Simulation summary

* Y2Co3Ga9 (Cmcm): GGA-PBE a 12.75 Å, b-axis length 7.394 Å, lattice parameter c 9.443 Å
* Ag3VO4 (C2/c), -0.75% (001) biaxial strain: r²SCAN hole effective mass (harmonic mean over directions) 1.250 m_e, E_strained − E_unstrained 0.296 meV/atom, average in-plane stress (tensile positive) -0.446 GPa
* PaOBr3 (C2/m): LAK (remark: doubtful) hole effective mass (harmonic mean over directions) 2.197 m_e
* Ga3AlAs4 (Pmm2), +2% biaxial strain in (100), no Poisson relaxation: PET-OMAD-S (machine-learned potential) (remark: without LO-TO splitting) top zone-centre optical mode 338 1/cm